CsMgH3 (cesium magnesium hydride) (R-3m), (10-11) surface, a half layer of CsH termination above Cs, from the bulk band edges; HSE; ionization energy: 4.2 eV